1. zinc-blende SiC, Sr-for-C substitution, atoms exchanged with reservoirs of the pure elements: HSE06 hybrid DFT (remark: not checked against measurements) ΔEf(q = +4) with the Fermi energy at the VBM 6.50 eV, ΔEf(q = +3) with the Fermi energy at the VBM 7.34 eV, ΔEf(q = +1) with the Fermi energy at the VBM 9.77 eV